Calculated properties

vdW-DF-C09 predicts that In_Mn in wolframite-type MnMoO₄ (substitution level 1/4) (remark: not the ground state) has a total spin moment per cell of 14 μB and a highest spin magnetic moment among all atomic sites of 4.179 μB.
LDA predicts that Li4Si3GeO10 in P1 has a ΔHf of -2.8 eV per atom.
PET-OMat-S (machine-learned potential) gives monoclinic Pb₃Sn₂Se₂S₃ in #12 a ΔHf of -0.5 eV per atom.
vdW-DF-cx gives Ga_Ta (site 2 of 2) in hexagonal TaC in #186 (substitution level 1/16) (remark: doubtful: it includes the strain energy of another functional's geometry) a substitution energy E_sub of 2.2 eV.